Calculations on γ-InSe (R3m) with Br on 6.25% of the Se sites (1.1×10²¹ cm⁻³) (bulk layered crystal, periodic array of neutral dopants, site beside 3 In (in its layer's upper half, along z), at the undoped r2SCAN+rVV10 lattice, a competing form, site symmetry m) with r²SCAN+rVV10 (remark: not checked against measurements) yield a relative energy ΔE with respect to the lowest-energy configuration of site symmetry 3m of 0.00 eV, an average bond length around Br of 2.909 Å, a distance from Br to its closest neighboring atom of 2.819 Å, a largest distance from Br to a nearest neighbor of 3.089 Å, an off-centre displacement of bromine of 0.22 Å and a spin magnetic moment per dopant atom of 0.83 Bohr magnetons.